Crystal; Space group; Method; Result
Pd2NdSi2; I4/mmm; DFT-r2SCAN; "⟨q_Bader⟩(Nd) 1.62 e; ⟨q_Bader⟩(Pd) -0.79 e; ⟨q_Bader⟩(Si) -0.02 e"
Au2PdBa5N; Cmc21; DFT-r2SCAN; "⟨q_Bader⟩(Ba) 1.18 e; ⟨q_Bader⟩(Pd) -1.44 e; ⟨q_Bader⟩(Au) -1.34 e; ⟨q_Bader⟩(N) -1.79 e"